First-principles data

TiMn₂Se₄ [Cm]
functional: r2SCAN
F_vib including zero-point energy at 50 K: 26 meV per atom
F_vib including zero-point energy at 100 K: 21 meV per atom
F_vib including zero-point energy at 200 K: 0.0 meV per atom
F_vib including zero-point energy at 298 K: -33 meV per atom
F_vib including zero-point energy at 600 K: -178 meV per atom
F_vib including zero-point energy at 1000 K: -430 meV per atom

ZnCl2 [I-42d]
functional: r²SCAN+rVV10
F_vib including zero-point energy at 50 K: 31 meV per atom
F_vib including zero-point energy at 100 K: 26 meV per atom
F_vib including zero-point energy at 200 K: 4 meV per atom
F_vib including zero-point energy at 298 K: -28 meV per atom
F_vib including zero-point energy at 600 K: -170 meV per atom
F_vib including zero-point energy at 1000 K: -417 meV per atom

Ni₂ZrMgSb₂ [I4̄2d]
functional: r2SCAN
F_vib including zero-point energy at 50 K: 33 meV per atom
F_vib including zero-point energy at 100 K: 30 meV per atom
F_vib including zero-point energy at 200 K: 14 meV per atom
F_vib including zero-point energy at 298 K: -13 meV per atom
F_vib including zero-point energy at 600 K: -138 meV per atom
F_vib including zero-point energy at 1000 K: -363 meV per atom

Al₂BaTe₄ [P4/nbm]
functional: r²SCAN+rVV10
F_vib including zero-point energy at 50 K: 26 meV per atom
F_vib including zero-point energy at 100 K: 19 meV per atom
F_vib including zero-point energy at 200 K: -7 meV per atom
F_vib including zero-point energy at 298 K: -45 meV per atom
F_vib including zero-point energy at 600 K: -202 meV per atom
F_vib including zero-point energy at 1000 K: -470 meV per atom

FeLaN₂ [P3₁21]
functional: r2SCAN
F_vib including zero-point energy at 50 K: 58 meV per atom
F_vib including zero-point energy at 100 K: 56 meV per atom
F_vib including zero-point energy at 200 K: 45 meV per atom
F_vib including zero-point energy at 298 K: 26 meV per atom
F_vib including zero-point energy at 600 K: -71 meV per atom
F_vib including zero-point energy at 1000 K: -255 meV per atom

cubic cobalt diselenide [Pa3̄]
functional: r2SCAN
F_vib including zero-point energy at 50 K: 33 meV per atom
F_vib including zero-point energy at 100 K: 30 meV per atom
F_vib including zero-point energy at 200 K: 14 meV per atom
F_vib including zero-point energy at 298 K: -13 meV per atom
F_vib including zero-point energy at 600 K: -139 meV per atom
F_vib including zero-point energy at 1000 K: -365 meV per atom

cubic strontium dichloride
functional: r²SCAN+rVV10
F_vib including zero-point energy at 50 K: 25 meV per atom
F_vib including zero-point energy at 100 K: 21 meV per atom
F_vib including zero-point energy at 200 K: -1 meV per atom
F_vib including zero-point energy at 298 K: -35 meV per atom
F_vib including zero-point energy at 600 K: -181 meV per atom
F_vib including zero-point energy at 1000 K: -435 meV per atom

aluminum fluoride oxide [Pnma]
functional: r2SCAN
F_vib including zero-point energy at 50 K: 83 meV per atom
F_vib including zero-point energy at 100 K: 82 meV per atom
F_vib including zero-point energy at 200 K: 77 meV per atom
F_vib including zero-point energy at 298 K: 66 meV per atom
F_vib including zero-point energy at 600 K: -2 meV per atom
F_vib including zero-point energy at 1000 K: -146 meV per atom

novgorodovaite (Ca₂(C₂O₄)Cl₂·2H₂O)
functional: r2SCAN
F_vib including zero-point energy at 50 K: 142 meV per atom
F_vib including zero-point energy at 100 K: 140 meV per atom
F_vib including zero-point energy at 200 K: 132 meV per atom
F_vib including zero-point energy at 298 K: 118 meV per atom
F_vib including zero-point energy at 600 K: 45 meV per atom
F_vib including zero-point energy at 1000 K: -98 meV per atom

MgBaSe₂ [Pnma]
functional: r²SCAN+rVV10
F_vib including zero-point energy at 50 K: 25 meV per atom
F_vib including zero-point energy at 100 K: 19 meV per atom
F_vib including zero-point energy at 200 K: -5 meV per atom
F_vib including zero-point energy at 298 K: -40 meV per atom
F_vib including zero-point energy at 600 K: -192 meV per atom
F_vib including zero-point energy at 1000 K: -453 meV per atom

CrTeSe₄ [C2/m]
functional: r²SCAN+rVV10
F_vib including zero-point energy at 50 K: 27 meV per atom
F_vib including zero-point energy at 100 K: 22 meV per atom
F_vib including zero-point energy at 200 K: 1 meV per atom
F_vib including zero-point energy at 298 K: -31 meV per atom
F_vib including zero-point energy at 600 K: -175 meV per atom
F_vib including zero-point energy at 1000 K: -424 meV per atom

AlSbO4 [I41md]
functional: r2SCAN
F_vib including zero-point energy at 50 K: 84 meV per atom
F_vib including zero-point energy at 100 K: 83 meV per atom
F_vib including zero-point energy at 200 K: 79 meV per atom
F_vib including zero-point energy at 298 K: 68 meV per atom
F_vib including zero-point energy at 600 K: 2 meV per atom
F_vib including zero-point energy at 1000 K: -137 meV per atom